With r²SCAN, we obtain for PdPt5Ge3 (Amm2) (remark: doubtful: the cell and its end members may not have kept one structure) an energy relative to the composition-weighted average of Pt2Ge and Pd2Ge in their P-62m forms of -22.56 meV per atom.